{"compound": "Ra7BaPd2Te2 (radium barium palladium telluride)", "space_group": "No. 156", "method": "r²SCAN+rVV10", "volume [Å³/atom]": 52.5}